First-principles data

crystal & case & theory & remark & oxygen-17 quadrupolar coupling C_Q [MHz] \\
\hline
amorphous InGaZnO4 of low density (4.75 g/cm³) & O atom (bonded to 1 In and 2 Ga; 2.49 Å from the defect) at interstitial H (charge -1; as H on metal; nearest metals Zn at 1.6 Å, In at 2.1 Å, Zn at 2.1 Å, Ga at 3.0 Å and In at 3.2 Å) & HSE06 on r²SCAN geometries & such values missed their lab check; a learned potential made the glass; usually not the lowest form at this charge & 5.16 \\